Task: estimate the r²SCAN result for AgPd2Rh in R-3m, No. 166.
Answer: avg. Bader vol. (Rh) 14.8 Å3, avg. Bader vol. (Pd) 15.4 Å3 and avg. Bader vol. (Ag) 15.4 Å3

Q: What does r²SCAN give for Rh3Ni in I4/mmm, No. 139?
A: The magnetic polarization J is 0.39 T and the spin polarization P at the Fermi energy is -33 %.

Task: estimate the r²SCAN result for InAg4Ca in F-43m, No. 216.
Answer: Fermi-level DOS projected onto Ca 3d orbitals (per eV per Ca atom) 0.31, Fermi-level DOS projected onto Ag 4d orbitals (per eV per Ag atom) 0.042, Fermi-level DOS projected onto In 5s orbitals (per eV per In atom) 0.066 and Fermi-level DOS projected onto In 5p orbitals (per eV per In atom) 0.99

Q: What does r²SCAN give for Ti2NbV2B6 in Cmmm?
A: The avg. Bader charge (Ti) is 1.43 e, the avg. Bader charge (Nb) is 1.46 e, the avg. Bader charge (V) is 0.96 e and the avg. Bader charge (B) is -1.04 e.

Q: What does r²SCAN give for GaRuCoSi in F-43m, No. 216?
A: The net magnetization is 0.00 μB/atom.

Task: estimate the r2SCAN+U result for CrY2SbO7 in Imma, No. 74.
Answer: bulk modulus B 193 GPa

Task: estimate the r²SCAN result for MnP-type CoAs.
Answer: imaginary part of the interband dielectric function at 3 eV 13 and imaginary part of the interband dielectric function at 5 eV 16

Q: What does r2SCAN+rVV10 give for C19H17ClO in P21, No. 4?
A: The m_e* (DOS) is 14 m0, the effective conduction band density of states (300 K) is 1.3e+21 cm⁻³, the energy separation between the two lowest conduction bands is 0.00 eV, the effective mass of holes is 29 m0, the valence band DOS mass is 11 m0 and the effective valence band density of states (300 K) is 8.9e+20 cm⁻³.

Q: What does r2SCAN+rVV10 give for Cs2SnN6H12 in P-3, No. 147?
A: The energy separation ΔE to the next valence band is 0.00 eV.

Q: What does r²SCAN give for NiPdPtGa in F-43m?
A: The volume per atom is 13.6 A^3/atom.

Q: What does r²SCAN give for Pa in Fm-3m?
A: The closest Pa–Pa contact distance is 3.29 Å.

Q: What does r²SCAN give for Pt6CoV2 in Fmmm, No. 69?
A: The V-site V_zz is -2.05 ×10²¹ V/m², the EFG asymmetry (V) is 0.29, the magnitude of e²qQ/h at the V site is 2.58 MHz, the highest ν_NQR(V) is 0.548 MHz, the Co-site V_zz is -3.30 ×10²¹ V/m² and the EFG asymmetry (Co) is 0.01.

Task: estimate the r²SCAN result for Hf4CAs2N in P-3m1, No. 164.
Answer: elastic stiffness constant C11 305 GPa, elastic stiffness constant C12 101 GPa, elastic stiffness constant C13 126 GPa, elastic stiffness constant C33 359 GPa, elastic stiffness constant C44 158 GPa and elastic stiffness constant C14 0.1 GPa

Q: What does r²SCAN give for NpCe2N2Se2 in C2/m, No. 12?
A: The electronic density of states at the Fermi level N(E_F) is 0.10 per eV per atom.

Q: What does r2SCAN+U give for Ac4Co3FeO12 in P-1?
A: The avg. Bader charge (Co) is 1.53 e, the avg. Bader charge (Fe) is 1.90 e, the avg. Bader charge (Ac) is 2.29 e and the avg. Bader charge (O) is -1.30 e.

Task: estimate the r2SCAN+rVV10 result for BaY2Te4 in Pnma.
Answer: computed lowest direct bandgap 1.08 eV and computed band gap with SOC 0.88 eV